First-principles data

LiTaO3 in Pnma, (001) surface, ending in O (out of 3 O) over half a plane of Li, Ta, 3 O, 2 O (out of 3 O) and Ta | r2SCAN | surface energy σ 0.91 J/m²
Ba₂GdCl₇(102) surface in P2₁/c, no. 14, terminated by 2 Cl over Cl | r2SCAN+rVV10 | surface energy σ 0.34 J/m²
Gd2SiO5 in C2/c, (001) surface, ending in Gd over O | r2SCAN | surface energy σ 1.26 J/m²
FeCo(110) surface in Fd3̄m, no. 227, terminated by FeCo over FeCo | r2SCAN | surface energy σ 2.55 J/m²
monoclinic Cr3Se4 in C2/m, (100) surface, ending in Cr over Se | r2SCAN | surface energy σ 0.36 J/m²
Na₂LiGaAs₂(010) surface in Cmce, no. 64, terminated by Na over As | r2SCAN | surface energy σ 0.27 J/m²
Ti₃Ga₂Al(010) surface in Cmmm, no. 65, terminated by TiGa over TiAl | r2SCAN | surface energy σ 1.55 J/m²
TlBi₂(0001) surface in P6/mmm, no. 191, terminated by half a plane of Tl over 2 Bi | r2SCAN+rVV10 | surface energy σ 0.48 J/m²
Co2V2O5(SeO3)2 in P21/m, (001) surface, ending in 2 O over Se | r2SCAN+U | surface energy σ 0.16 J/m²
Sr₂BiInSe₅(010) surface in Cmc2₁, no. 36, terminated by Se over Se | r2SCAN+rVV10 | surface energy σ 0.54 J/m²
NiAuIn₂(0001) surface in P3̄m1, no. 164, terminated by half a plane of Au over In | r2SCAN | surface energy σ 1.18 J/m²
HfVO₄(110) surface in I4₁md, no. 109, terminated by O over O and HfV | r2SCAN+U | surface energy σ 0.97 J/m²
La₄B₄Br₅(001) surface in C2/m, no. 12, terminated by half a plane of Br over Br and La | r2SCAN+rVV10 | surface energy σ 0.30 J/m²
Pb₂CdO₂Cl₂(110) surface in C2/m, no. 12, terminated by Cl over PbO | r2SCAN+rVV10 | surface energy σ 0.55 J/m²
Mg₆Sn₂Ge(110) surface in Immm, no. 71, terminated by 3 Mg over Sn₂Ge | r2SCAN | surface energy σ 0.53 J/m²
GdTa₃O₉(102̄) surface in P2₁/m, no. 11, terminated by 2 O over 2 O and O | r2SCAN | surface energy σ 0.92 J/m²
rock-salt AgF in Fm-3m, (311) surface, ending in half a plane of F over Ag | r2SCAN | surface energy σ 0.41 J/m²
Co2Pt in C2/m, (001) surface, ending in half a plane of Co over Pt | r2SCAN | surface energy σ 2.18 J/m²
Y₄Rh₃Zn(011) surface in Pmmm, no. 47, terminated by half a plane of YZn over YRh | r2SCAN | surface energy σ 1.44 J/m²
Ba₂SrWO₆(0001) surface in R3̄, no. 148, terminated by half a plane of Sr over Ba | r2SCAN | surface energy σ 1.02 J/m²
MnAu₂(101) surface in I4/mmm, no. 139, terminated by Au over Mn | r2SCAN | surface energy σ 1.45 J/m²
ordered BaZr₀.₅Ti₀.₅O₃(210) surface in Fm3̄m, no. 225, terminated by half a plane of Ba₂O₂ over ZrTiO₄ | r2SCAN | surface energy σ 1.29 J/m²
Ti₄CN₃(110) surface in Pm3̄m, no. 221, terminated by half a plane of Ti₂N₂ over Ti₂CN | r2SCAN | surface energy σ 2.37 J/m²
bismuth arsenate(011) surface in P2₁/c, no. 14, terminated by O over O and BiAs | r2SCAN | surface energy σ 0.43 J/m²